{"compound": "amorphous As2Se3 with one added Mo atom", "system": "charge +4, Fermi level at mid-gap, mean over cells' lowest sites", "method": "r2SCAN+rVV10 on r2SCAN geometries", "remark": "not checked against measurements; a learned potential made the glass; the guest binds to a flaw of the glass in some cells", "E_sol vs. bulk Mo [eV]": 2.42, "solution energy referenced to the isolated Mo atom [eV]": -3.57}
{"compound": "substitutional W replacing one N atom at a depth of 4.3 Å beneath the TiN(100) surface", "system": "W relaxes off the site", "method": "r2SCAN+rVV10 on rescaled rev-vdW-DF2 geometries", "remark": "the same calculation in rev-vdW-DF2 missed its lab check on pure metals", "substitution energy E_sub, W on N site, μ_W = μ(bulk W), μ_N = μ(NH3, gas) − 3/2 μ(H2) [eV]": 11.56}
{"compound": "decomposition of surface-bound Al(CH3)2 to surface-bound Al(CH3) and CH3 on aluminum-terminated Ni2Al3(10-11)", "method": "harmonic transition-state theory on optB88-vdW//rev-vdW-DF2", "remark": "the same calculation in rev-vdW-DF2 missed its lab check on barriers", "log10 of the forward rate constant in s⁻¹ at 200 °C": 12.9, "log10 of the forward rate constant in s⁻¹ at 300 °C": 12.9, "log10 of the forward rate constant in s⁻¹ at 400 °C": 12.9, "base-10 logarithm of the per-site reverse rate constant in s⁻¹ at 300 °C and unit coverages": 6.0}
{"compound": "sinoite (Si2N2O)", "system": "point defect Co_Si, net spin 6 μB at charge +1 and 5 μB at charge 0", "method": "DD-r2SCAN", "remark": "such values missed their lab check", "Franck–Condon relaxation energy in charge state +1 after a vertical transition from charge state 0 [eV]": 0.98, "Huang–Rhys factor in charge state +1, starting from the geometry of charge state 0": 20, "effective vibrational energy ħΩ of the charge +1 state along the +1/0 configuration coordinate [meV]": 40, "Franck–Condon relaxation energy in charge state 0 after a vertical transition from charge state +1 [eV]": 0.85, "Huang–Rhys factor in charge state 0, starting from the geometry of charge state +1": 15, "effective vibrational energy ħΩ of the charge 0 state along the +1/0 configuration coordinate [meV]": 45}
{"compound": "amorphous mixed oxide of indium, gallium and zinc in the atomic proportions 3:1:1", "system": "O atom (bonded to 2 In, 1 Ga and 1 Zn; 2.76 Å from the defect) at interstitial H (charge -1; as H on metal; nearest metals Zn at 1.7 Å, In at 1.8 Å, Zn at 2.8 Å, Ga at 3.1 Å and In at 3.2 Å)", "method": "HSE06 on r2SCAN geometries", "remark": "such values missed their lab check; a learned potential made the glass; usually not the lowest form at this charge", "¹⁷O quadrupolar coupling constant C_Q [MHz]": 2.62}
{"compound": "zinc-blende Si0.5Ge0.5", "space_group": "F-43m", "system": "point defect W_i, an ordered alloy, charge +1, spin 1/2, about C3v symmetry", "method": "hybrid DFT (HSE06)", "remark": "sensitive to the k-mesh", "total spin population on the Ge atoms [electrons]": 0.42, "total spin population on the Si atoms [electrons]": 0.18, "total spin population on the W atoms [electrons]": 0.40}
{"compound": "hafnon (HfSiO4)", "system": "N_O-Si_Hf complex, charge 0, spin 1/2, about Cs symmetry, nucleus: N with 2 Si at 1.78 to 1.93 Å and 1 Hf at 2.41 Å, part of the defect and with the most spin", "method": "PBEsol on HSE06 geometries", "isotropic hyperfine parameter A_iso of ¹⁴N [MHz]": 24.1, "nitrogen-14 anisotropic hyperfine parameter (A∥ − a)/2 [MHz]": 36.8, "¹⁴N quadrupole coupling constant e²qQ/h [MHz]": 4.32, "Voronoi spin population of the atom [electrons]": 0.813}
{"compound": "Ta", "space_group": "Im-3m", "system": "calcium diffusion by exchange with a vacancy, on Ta's site, paired with a vacancy of Ta", "method": "DFT (r2SCAN)", "Bader atomic charge of calcium in the transition-state configuration [e]": 1.13, "local magnetic moment on Ca in the transition state [μ_B]": 0, "saddle-point relaxation volume [Å³]": 0.8, "minimum Ca-Ta distance at the transition state [angstrom]": 2.93}
{"compound": "2×1-reconstructed Ge(001), otherwise H-terminated", "system": "reaction SnCl2(g) → SnCl2* (addition to dangling bonds; the Sn atom bridges the two sites) at the two atoms of one dimer (bare Ge and bare Ge), 2.56 nm² cell", "method": "rev-vdW-DF2//r2SCAN+rVV10", "remark": "r2SCAN+rVV10 missed its lab check on barriers; a barrierless path may exist; a lower path may exist", "activation barrier relative to the adsorbed state [eV]": 0.82, "apparent barrier referenced to separated reactants [eV]": -0.72, "backward reaction barrier [eV]": 0.11}
{"compound": "GaN (P63mc) with Sb on 2.78% of the N sites (1.2×10²¹ cm⁻³)", "system": "periodic array of neutral dopants, at the undoped r2SCAN lattice, no spin-orbit coupling", "method": "DFT (r2SCAN)", "remark": "not checked against measurements", "number of free carriers each dopant contributes to the host bands": 0.00}
{"compound": "bare Cu(110)", "system": "surface Cu atom (bonded to 7 Cu, and to Al of the adsorbate; level with the adsorbate-free surface's top heavy atom; one of 2 alike) beside the adsorbed product of the step AlMe3 → AlMe2* + Me*, coverage 0.93 per nm²", "method": "RPBE ΔSCF on r2SCAN+rVV10 geometries", "remark": "its lab check passed, but had no case like this; the product may have lower forms", "Cu 2p3/2 binding energy (referenced to the Fermi level, calibrated to one measured line) [eV]": 932.61, "Cu 2p3/2 BE shift from the substrate signal [eV]": -0.20}
{"compound": "NbC", "space_group": "Fm-3m", "system": "iridium diffusion by exchange with a vacancy, on C's site, paired with a vacancy of C", "method": "RPBE on r2SCAN geometries", "remark": "the same calculation in r2SCAN missed its lab check; the ideal crystal is unstable in this method", "extrinsic diffusion activation energy (fixed vacancy concentration) [eV]": 2.44}
{"compound": "gaseous Cu(nacnac)(CNMe)", "system": "name: (N,N'-dimethyl-2,4-pentanediiminato)(methyl isocyanide)copper", "method": "ωB97X-D3(BJ)", "Cu–N distance (center to ligand) [angstrom]": 1.954, "Cu–C distance (center to ligand) [angstrom]": 1.850, "∠C–Cu–N [°]": 130, "angle between two Cu–N bonds [°]": 100}
{"compound": "IrSi", "space_group": "Pnma", "system": "MnP-type structure, axes b < a < c, in shear on (101) along [010], other stresses relaxed", "method": "DFT (r2SCAN)", "remark": "past the first instability in r2SCAN", "minimum acoustic wave modulus ρv_min² (17.5% shear strain) [GPa]": -3.0}
{"compound": "Co", "space_group": "P6_3/mmc", "system": "under a constant hydrostatic pressure of 8 GPa, in shear on (0001) along [1-100], other stresses relaxed, stress and strain counted from the hydrostatic state", "method": "DFT (PBEsol)", "minimum acoustic wave modulus ρv_min² (8.8% shear strain) [GPa]": 38.7}
{"compound": "amorphous mixed oxide of indium, gallium and zinc in the atomic proportions 2:1:3", "system": "O atom (neighbours Ga at 1.90 Å (which has 4 O), Zn at 1.91 Å (4 O), In at 2.08 Å (5 O); 3.68 Å from the defect) at interstitial H (charge -1; as H on metal; nearest metals Zn at 1.7 Å, Ga at 1.8 Å, In at 2.6 Å, Ga at 3.0 Å and Zn at 3.0 Å)", "method": "r2SCAN ΔSCF", "remark": "not checked against measurements; a learned potential made the glass; usually not the lowest form at this charge; without the cell's charged background, about 0.2 eV higher per unit of positive charge", "core-electron binding energy shift ΔCEBE of O 1s from the O mean in the defect-free film [eV]": -0.27}